Within LAK, hafnium diphosphide (space group Pnma) (structure optimized with r2SCAN, axes chosen so that c > a > b) is found to have a ballistic conductance per unit area across the (001) plane of 0.0775 ×10¹⁵ S/m², a ballistic conductance per unit area across the (100) plane of 0.148 ×10¹⁵ S/m², a ballistic conductance per unit area across the (010) plane of 0.116 ×10¹⁵ S/m², a ballistic conductance per unit area across the (110) plane of 0.130 ×10¹⁵ S/m², a ballistic conductance per unit area across the (101) plane of 0.131 ×10¹⁵ S/m² and a ballistic conductance per unit area across the (011) plane of 0.114 ×10¹⁵ S/m².
Within LAK, Cu$_{4}$Sc$_{3}$Si$_{4}$ (space group Immm) (r2SCAN-optimized geometry with lattice parameters a < b < c) is found to have a ballistic conductance per unit area across the (001) plane of 0.183 ×10¹⁵ S/m², a ballistic conductance per unit area across the (100) plane of 0.308 ×10¹⁵ S/m², a ballistic conductance per unit area across the (010) plane of 0.266 ×10¹⁵ S/m², a ballistic conductance per unit area across the (110) plane of 0.316 ×10¹⁵ S/m², a ballistic conductance per unit area across the (101) plane of 0.300 ×10¹⁵ S/m² and a ballistic conductance per unit area across the (011) plane of 0.263 ×10¹⁵ S/m².
Within LAK, hexagonal PbPt (remark: not checked against measurements) is found to have a ballistic conductance per unit area across the (0001) plane of 0.598 ×10¹⁵ S/m², a ballistic conductance per unit area across the (10$\bar{1}$0) plane of 0.807 ×10¹⁵ S/m², a ballistic conductance per unit area across the (11$\bar{2}$0) plane of 0.803 ×10¹⁵ S/m², a ballistic conductance per unit area across the (10$\bar{1}$1) plane of 0.734 ×10¹⁵ S/m² and an orientation-averaged ballistic conductance per unit area of 0.730 ×10¹⁵ S/m².
D0a Ni$_{3}$Ta (r²SCAN geometry, a < c < b setting) was studied in PBEsol, where its ballistic conductance per unit area across the (001) plane equals 0.352 ×10¹⁵ S/m², its ballistic conductance per unit area across the (100) plane equals 0.614 ×10¹⁵ S/m², its ballistic conductance per unit area across the (010) plane equals 0.688 ×10¹⁵ S/m², its ballistic conductance per unit area across the (110) plane equals 0.608 ×10¹⁵ S/m², its ballistic conductance per unit area across the (101) plane equals 0.541 ×10¹⁵ S/m² and its ballistic conductance per unit area across the (011) plane equals 0.544 ×10¹⁵ S/m².